The band of the bend of OH bonded to Si (mixed with the Si-O stretch of OH bonded to Si; motion of the slab's own bonds; 2 modes per cell) at the reacting site after the step O-MoOCl3* + H → O-MoOCl2* + HCl (earlier: MoOCl4 binds at O-H and loses Cl as HCl) on α-cristobalite SiO2(101) with 4.9 single silanols per nm² (1.6 nm² cell) was studied in r2SCAN+rVV10 (remark: the product may have lower forms), where its fraction of the band's vibrational character from the assigned motion equals 42 %. the aqueous conversion of [Ce(C2H4O7P2)(H2O)4]⁻ (roughly pentagonal bipyramidal, doublet, ligand bound by 3 phosphoryl O, protonated at alcohol O) to [Ce(C2H5O7P2)(OH)(H2O)5]⁻ (square antiprismatic, doublet, ligand bound by 2 phosphoryl O, protonated at alcohol O and phosphoryl O) (balanced by liquid water; ligand, in any protonation state: 1-hydroxyethane-1,1-diphosphonate) was studied in PBE0-D3(BJ)/SMD//B3LYP-D4 with no outer waters (remark: not checked against measurements), where its change in standard Gibbs free energy at 25 °C equals 21.7 kJ mol⁻¹. The etch step (*Si)3CH + HF(g) → (*Si)3CF + H2(g) (HF replacing H) on 4H-SiC(000$\bar{1}$) surface with each topmost C atom terminated by one H atom (supercell cross-section 0.98 nm²) was studied in r2SCAN+rVV10 (remark: this method missed its lab check on barriers; on the hexagonally stacked one of this polytype's two terraces), where its activation energy from the adsorbed state equals 3.98 eV, its E$_{TS}$ (relative to separated reactants) equals 3.77 eV and its reverse activation energy relative to the adsorbed products equals 2.45 eV. interstitial K in amorphous Ru$_{70}$Ta$_{30}$ (initially placed in the largest voids and relaxed, averaged over sites) was studied in DFT-r2SCAN (remark: not checked against measurements; a learned potential made the glass), where its insertion energy relative to bulk K equals 5.19 eV. Hf on Ge's site next to P on Ge's site in α-quartz GeO2 (space group P3121) (charge +1, C1 symmetry, local vibrational mode: the 3rd highest of 9, mainly a stretch of O-P) was studied in HSE06 at r2SCAN's lattice (remark: its lab check passed, but had no case like this), where its vibrational frequency in the harmonic approximation equals 1094 cm-1. Within RPBE//rev-vdW-DF2, the reaction CH3CH2OH* → CH3CH2O* + H* on Mo(110) precovered with 2.3 (Cp) per nm² (1.75 nm² cell) (remark: not checked against measurements) is found to have a surface reaction energy ΔE, each adsorbate in its own cell of -1.39 eV. Nb solute at the Σ5(310)[001] STGB in fcc Cu (areal solute density 1/0.81 nm⁻²) was studied in RPBE (remark: the same calculation in r2SCAN missed its lab check), where its segregation energy at the most stable site, relative to a substitutional site in bulk Cu (negative = favorable segregation) equals -0.93 eV. Within optB86b-vdW on r2SCAN geometries, a Si dopant on a Nb site in tetragonal niobium trialuminide (NbAl$_3$) (space group No. 139) (rich limits from the elemental reference phases or the onset of spontaneous vacancy formation, neglecting secondary compound phases) (remark: not checked against measurements) is found to have a heat of solution of bulk silicon at the Nb-rich limit of 3.82 eV and a heat of solution of bulk silicon at the Al-rich limit of 2.14 eV. Hf-O bond breaking by H2O in the water-solvated Hf(OH)$_3$-OHf(OH)$_3$ cluster model of HfO$_2$ (no additional explicit waters, 1 M etchant, hydrolysis path) was studied in ωB97M-V/SMD//B3LYP-D4 (remark: this method missed its lab check; the metal has fewer neighbors than in many solids, so may react far more easily than its film; the metal may hold too few waters; ωB97M-V's barriers on metals are below measured ones; forms with a further bridge, which can be much lower, were left out), where its gas-phase electronic component of the free-energy barrier at 25 °C equals 88.0 kJ mol⁻¹, its implicit solvation contribution to the free energy barrier at 25 °C equals -29.7 kJ mol⁻¹, its ΔZPE term of the free-energy barrier ΔG‡ at 25 °C equals -5.1 kJ mol⁻¹, its thermal enthalpy contribution to the Gibbs free energy of activation at 25 °C equals -1.4 kJ mol⁻¹ and its −TΔS contribution to ΔG‡ at 25 °C equals 0.8 kJ mol⁻¹. The band of the symmetric C-H stretch of CH3 bonded to Si (3 modes per cell) at the reacting site after the step Ge-H* + SiMe3(NMe2) → Ge-SiMe3* + HNMe2 on hydrogen-terminated germanium (111) with one hydrogen atom on every surface atom (supercell cross-section 1.2 nm²) was studied in rev-vdW-DF2 (remark: the product may have lower forms), where its ω$_{harm}$ (intensity-weighted mean) equals 2928 cm-1. A surface Al atom (bonded to F and 3 N; 1.7 Å below the adsorbate-free surface's top heavy atom) beside intact adsorbed NH3 on AlN(0001), with three F for every four top Al atoms (coverage 1.00 per nm²) was studied in PBEsol ΔSCF on r2SCAN+rVV10 geometries (remark: its lab check passed, but had no case like this; the slab has an unscreened polarization field; the slab's own field lowers the top's lines by roughly 0.55 eV against the substrate's; its calibration, in a metal, may not carry over; a bond of the surface opens), where its Al 2p3/2 core ionization energy (relative to the vacuum level of the surface with no adsorbate, calibrated using one experimental peak) equals 79.66 eV. The band of the C-H stretch of CH bonded to Al and two C (mixed with the C-H stretch of CH bonded to two C; one mode per cell) at the reacting site after the step RuCp2 → Ru(C5H5)* + C5H5* on Al(111) (clean) (supercell cross-section 1.1 nm²) was studied in rev-vdW-DF2 (remark: such values missed their lab check in r2SCAN+rVV10; the product may have lower forms), where its vibrational frequency in the harmonic approximation equals 3080 cm-1. Li-doped tetragonal (P42/nmc) HfO$_2$ with Li on 6.25% of cation sites and compensating vacancies on 4.69% of O sites (zero pressure, one Hf$_{30}$Li$_2$O$_{61}$ SQS) was studied in DFT-r2SCAN (remark: the same calculation in r2SCAN+rVV10 missed its lab check; the tetragonal cell is distorted, and is tetragonal only on average), where its mean static dielectric constant at fixed strain equals 27.9, its lowest principal static dielectric constant at constant strain equals 23.5, its intermediate principal static dielectric constant (strain-clamped) equals 27.6 and its greatest principal value of the static relative permittivity tensor at zero strain change equals 32.7. Ti–N(CH$_3$)$_2$ bond scission in surface-bound Ti(N(CH$_3$)$_2$)4, yielding Ti(N(CH$_3$)$_2$)3* and N(CH$_3$)$_2$*, on the Si-terminated (111) facet of C54-phase TiSi$_2$ with 5.5 coadsorbed I atoms per nm² (cell cross-section 1.82 nm^2) was studied in rev-vdW-DF2 (remark: this method missed its lab check on clean surfaces' barriers; the barrier may be too high, as the path starts above the reactants' lowest state; the layer rearranges into a higher form than its reference, and a lower one may exist; any barrier to entering the layer is left out), where its E$_{TS}$ − E(gas-phase reactant) equals -0.33 eV. Bi on Si's site next to interstitial N in diamond cubic Si (space group Fd-3m) (charge +1, spin 1/2, about Cs symmetry, nucleus: Si with 4 Si at 2.34 to 2.36 Å, 3.73 Å from the atom with the most spin, mean of 2 alike) was studied in DFT-HSE06 (remark: sensitive to the k-mesh), where its N↑ − N↓ in the atom's Voronoi cell equals 0.027 electrons, its atomic s spin population ρ$_s$ (PAW sphere) equals 0.003 electrons, its p-orbital spin population in the atom's PAW sphere equals 0.009 electrons and its d-projected spin magnetization within the atom's PAW sphere equals 0.001 electrons. Within RPBE//r2SCAN+rVV10, the reaction Zr(OiPr)4* + 4 H* (on O) → Zr vacancy holding 4 H + Zr(OiPr)4(g) at a top Zr atom (originally bonded to 6 O) on pristine monoclinic ZrO$_2$($\bar{1}$11) (1.33 nm^2 surface supercell) (remark: not checked against measurements; a state may be metastable; the last uptake includes an O atom's return to its site) is found to have an energy required for desorption of the etch product of 0.13 eV.